Within r²SCAN, orthorhombic nickel rhodium silicide Ni$_{2}$RhSi$_{6}$ in Immm, No. 71 is found to have a formation energy of -0.44 eV/atom.
orthorhombic CdAl$_{3}$Sb$_{3}$Te in Pmm2, No. 25 was studied in r²SCAN, where its formation energy equals -0.32 eV/atom.
tetragonal ordered Mg$_{0.75}$Hg$_{0.25}$Se in I-42m, No. 121 was studied in r2SCAN+rVV10, where its formation energy equals -1.14 eV/atom.
orthorhombic Ca$_{4}$La$_{4}$IrPd$_{31}$Al$_{8}$ in Pmmm, No. 47 was studied in r²SCAN, where its formation energy equals -0.78 eV/atom.
Within r²SCAN, hexagonal titanium lead carbide Ti$_{4}$PbC$_{3}$ in P6$_{3}$/mmc, No. 194 is found to have a formation energy of -0.85 eV/atom.
monoclinic lanthanum yttrium oxide in C2, No. 5 was studied in HSE, where its formation energy equals -3.60 eV/atom.
monoclinic Co$_{3}$Ni$_{2}$Pt intermetallic in C2/m, No. 12 was studied in r²SCAN, where its formation energy equals -0.04 eV/atom.
monoclinic CsCuWMo$_{2}$O$_{10}$ in P2$_{1}$/m, No. 11 was studied in r2SCAN+U, where its formation energy equals -1.93 eV/atom.
Within r²SCAN, tetragonal iron nickel telluride FeNi$_{2}$Te in I4/mmm, No. 139 is found to have a formation energy of -0.13 eV/atom.
monoclinic strontium copper nickel oxide Sr$_{6}$CuNi$_{4}$O$_{15}$ in C2, No. 5 was studied in r²SCAN, where its formation energy equals -2.04 eV/atom.
Within r2SCAN+rVV10, hexagonal calcium magnesium telluride Ca$_{3}$Mg$_{2}$Te$_{5}$ in P6$_{3}$/mmc, No. 194 is found to have a formation energy of -1.53 eV/atom.
trigonal K$_{2}$SrIn$_{3}$B$_{4}$SbN$_{4}$ in P3m1, No. 156 was studied in r²SCAN, where its formation energy equals -0.93 eV/atom.